Simulation summary

compound  space group  method  atomic volume [Å³/atom]
YFeRuP2  I-4m2, no. 119  DFT (r2SCAN)  14.7
CaIrZnGa  Cmc2_1, no. 36  DFT (r2SCAN)  19.1
Li2NpN2  P-3m1, no. 164  DFT (r2SCAN)  11.7
BaCoAl4Si2  P4/mmm, no. 123  DFT (r2SCAN)  18.3